r2SCAN gives CdZnSn2As4 (I-4) (pressurized to 4.5 GPa) a theoretical minimum direct energy gap of 0.409 eV.